Calculated properties

VMnFeSn in F-43m (on the lattice of TaMnFeSn) was studied in optPBE-vdW (remark: doubtful: the cells may be in different spin or electronic states, so their differences needn't come from the stated change; without LO-TO splitting), where its highest optical phonon frequency at Γ equals 216 cm⁻¹.
Ir3Cu in No. 123 was studied in HISS (remark: without LO-TO splitting), where its highest optical phonon frequency at Γ equals 248 cm⁻¹.
Within PBEsol, MnAlPb in No. 62 (remark: without LO-TO splitting) is found to have a highest optical phonon frequency at Γ of 323 cm⁻¹.
CuHg2InS4 in Cm (on the lattice of CuHg2InSe4) was studied in r2SCAN (remark: doubtful: this method may have relaxed the cell to another structure than the given one; without LO-TO splitting), where its highest optical phonon frequency at Γ equals 278 cm⁻¹.